First-principles data

PET-OMat-S (machine-learned potential) predicts that CaNi3CuAg (Amm2) has a CaNi3Cu2–CaNi3Ag2 mixing energy (P6/mmm endmembers as reference) of 17.12 meV per atom. DFT-r2SCAN gives Pd4NiAlP (P4/mmm) a lattice parameter a of 3.881 Å and a c-axis lattice parameter of 6.523 Å. HSE12s+SOC gives a sheet of PtSSe (remark: doubtful) an E_vac − E_CBM of 4.21 eV. DFT-PBEsol predicts that the neutral V_Ta defect (14-fold site) in a sheet of Ta2Se (54-atom cell) has a density of states within about 0.4 eV of the Fermi energy of 0.583 states/eV per atom. HISS predicts that a free-standing 2D crystal of HfTiVSe6 (Cm) (2 layers) has a computed band-gap energy of 0.00 eV. HLE17 gives GdMnSb2O8 (P2) a computed band-gap energy of 0.16 eV. r2SCAN+D3(BJ) gives the Sb_S defect (site 1 of 3) in In5Ga3Se5S3 (P3m1) (1 in 9) an energy of substitution of 1.66 eV. DFT-HSE06 predicts that SrBiO2Cl(0 1 0) (P21/m) (4.2 Å film) has an ionization potential (IP) of 6.57 eV. DFT-HSE06 predicts that a (001) film of La2SnO (about 9 Å thick (on the ordered crystal's own axes)) has a density of states within about 0.2 eV of the Fermi energy of 0.168 states/eV per atom. DFT (LDA) gives the (001) surface of ZrGe3 (Cmcm) (5.7 Å film) a computed band-gap energy of 0.00 eV. DFT-r2SCAN gives Ta substituting for Ti in HfTiSe4 (P2/m) (1 in 4) (remark: doubtful: it includes the strain energy of another functional's geometry) an energy of substitution of 1.23 eV. r2SCAN+rVV10 predicts that CoP2O7 (C2) has a highest spin moment of any atom of 3.292 μB. DFT-r2SCAN predicts that the Pt_Ge defect in A15 Nb3Ge (Pm-3n) (1 in 8) has an energy of substitution of -0.62 eV. DFT-r2SCAN gives CeFe2P2 (I4/mmm) a lattice parameter a of 3.786 Å, a c-axis lattice parameter of 10.24 Å, a D_calc of 7.098 g/cm³, an average distance from each atom to its closest neighbor of 2.355 Å and a shortest interatomic distance d_min of 2.179 Å. DFT-HSE06 predicts that the Tl_Al defect (next to 5 Al) in BaRhAl6 (P4/mmm) (1 in 24) has an energy of substitution of 0.22 eV. DFT-PBEsol gives the (110) surface of Fe3Co2Ni (P4mm) (5.2 Å film) an average distance from each atom to its closest neighbor of 2.421 Å, a geometric slab thickness excluding atomic radii of 3.592 Å and a shortest interatomic distance d_min of 2.380 Å. DFT-HSE06 predicts that Sc4PtZn2Ga (R-3m) has a density of states within about 0.4 eV of the Fermi energy of 0.386 states/eV per atom. PBEsol+DMFT predicts that TiCrIr6 (P-6m2) has a max. long-lived d moment (PM state) of 0.325 μB and a maximum instantaneous local moment of a d shell of 2.072 μB. DFT-HSE06 predicts that the Pd_Y defect in orthorhombic YNiO3 (1 in 8) has a total spin moment per cell of 7 μB. DFT-r2SCAN gives the neutral V_Ga defect in Fe3Ga (Pm-3n) (32-atom cell, Ga-rich) a formation energy E_f of 3.20 eV. DFT-HSE06 predicts that the neutral V_O defect (site 1 of 2) in Ca2ZnO3 (Immm) (30-atom cell) has an average outward displacement of the defect's nearest neighbors of 0.021 Å and a largest displacement magnitude among host-lattice atoms of 0.253 Å. DFT-HSE06 predicts that the (100) surface of TiCoNi2Si2 (P21/m) (11.4 Å film) has a WF of 4.69 eV. DFT-PBEsol predicts that Y2Pt4InGa (P-3m1) has an E_form of -0.99 eV atom⁻¹. DFT-PBEsol predicts that the neutral He_i defect in Cu6MoO8 (Pm-3) (30-atom cell) has a density of states within about 0.4 eV of the Fermi energy of 0.539 states/eV per atom, a near-E_F spin polarization of 23.18 %, a total spin moment per cell of 3.565 μB and a highest spin moment of any atom of 1.164 μB. HSEsol gives Zr3CoAl3Sn2(10-10) (P-62m) (6.0 Å film) a WF of 3.78 eV. PBEsol+DMFT predicts that TaCo3(1 0 0) (I4/mmm) (5.4 Å film) has a max. long-lived d moment (PM state) of 1.039 μB, a maximum instantaneous local moment of a d shell of 1.675 μB and a mass enhancement m*/m of 2.203. DFT-r2SCAN predicts that MgPt4Pd4 (I4/mmm) has a density of states within about 0.4 eV of the Fermi energy of 0.963 states/eV per atom. DFT-HSE06 gives CaZn(1 0 1) (Pm-3m) (10.2 Å film) a density of states within about 0.2 eV of the Fermi energy of 0.689 states/eV per atom. PBEsol+D3(BJ)+SOC gives a free-standing 2D crystal of Ga2SeS (R3m) (1 layer) (remark: doubtful) an ionization potential (IP) of 5.88 eV. DFT-HSE06 gives PbTa2V2O11 (R-3m) a cell volume per atom of 15.1 A^3/atom. N12 gives the neutral H_i defect in Sc6Cu2O (P21/c) (36-atom cell, from the pure elements) (remark: doubtful: it includes the strain energy of another functional's geometry) a formation energy E_f of -0.47 eV. DFT-r2SCAN gives the (10-11) surface of La4Zn2In (R-3m) (8.9 Å film) a WF of 2.81 eV.